formula, method, distance between the newly bonded Sn and Si atoms in the first product [Å], Mayer bond order (MBO) of the newly formed Sn–Si bond in the first product, Hirshfeld atomic charge of tin in product 1 [e], "Si-N distance (new bond, second product) [Å]", Mayer bond order of the second product's new silicon–nitrogen bond, Si Hirshfeld charge (product 2) [e]
Sn(N(CH₃)₂)3(SiH₃) + SiH₃N(CH₃)₂ product channel of the gas-phase Sn(N(CH₃)₂)4 + Si₂H₆ reaction, ωB97X-D3(BJ), 2.54, 0.92, 0.52, 1.72, 1.11, 0.34